First-principles data

compound; system; method; remark; bond dissociation energy D_0 [eV]
gas-phase dissociation PtCl2(cod) → PtCl2 + cod; cod: 1,5-cyclooctadiene; B2GP-PLYP-D3(BJ)//ωB97X-D3(BJ); not checked against measurements; 3.78
gas-phase dissociation Cr(CO)5(SMe2) → Cr(CO)5 + Me2S; -; ωB97M-V//ωB97X-D3(BJ); not checked against measurements; 1.32
gas-phase dissociation Hf(NMe2)3(OSiH3) → Hf(NMe2)2(OSiH3) + NMe2; -; ωB97M-V//ωB97X-D3(BJ); not checked against measurements; 4.14
the gas-phase dissociation CoCp(CO)(OH2) → CoCp(OH2) + CO; -; B2GP-PLYP-D3(BJ)//ωB97X-D3(BJ); "not checked against measurements; a ground state's spin is unsure; spin-contaminated"; 0.91
gas-phase dissociation PtCl2(tmeda) → PtCl(tmeda) + Cl; tmeda: tetramethylethylenediamine; r2SCAN-D4//ωB97X-D3(BJ); not checked against measurements; 4.08
dissociation of gaseous MoCl5(NH2) into MoCl5 and NH2; -; CCSD(T)//ωB97X-D3(BJ); "not checked against measurements; some of this molecule's thresholds have a large triples correction"; 1.62
gas-phase dissociation IrCp(NCMe) → IrCp + MeCN; NCMe: acetonitrile; r2SCAN-D4//ωB97X-D3(BJ); not checked against measurements; 3.20
the gas-phase dissociation V(tBu)Cl3 → V(tBu)Cl2 + Cl; -; ωB97M-V//ωB97X-D3(BJ); not checked against measurements; 3.32
gas-phase dissociation GaCl2(hmds) → GaCl(hmds) + Cl; hmds: bis(trimethylsilyl)amido; r2SCAN-D4//ωB97X-D3(BJ); not checked against measurements; 4.26
the gas-phase dissociation Ru(vtms)(CO)3 → Ru(CO)3 + SiMe3(vinyl); vtms: vinyltrimethylsilane; ωB97M-V//ωB97X-D3(BJ); not checked against measurements; 1.73
gas-phase dissociation Co(EtCp)F → Co(EtCp) + F; -; r2SCAN-D4//ωB97X-D3(BJ); not checked against measurements; 5.49
THF-ligated LaCl3 losing atomic Cl in the gas phase to form LaCl2(thf); thf: tetrahydrofuran; ωB97M-V//ωB97X-D3(BJ); not checked against measurements; 5.70
gas-phase dissociation MnEt(CO)4 → Mn(CO)4 + C2H5; -; B2GP-PLYP-D3(BJ)//ωB97X-D3(BJ); "not checked against measurements; a ground state's spin is unsure; spin-contaminated"; 3.23
gas-phase dissociation ZrCl3(hfac) → ZrCl2(hfac) + Cl; hfac: hexafluoroacetylacetonato; B2GP-PLYP-D3(BJ)//ωB97X-D3(BJ); not checked against measurements; 3.76
gas-phase dissociation Co(EtCp)(OH) → Co(OH) + EtCp; -; r2SCAN-D4//ωB97X-D3(BJ); not checked against measurements; 3.44
dissociation of gaseous Cr(CO)5(OH2) into Cr(CO)4(OH2) and CO; -; ωB97M-V//ωB97X-D3(BJ); not checked against measurements; 1.28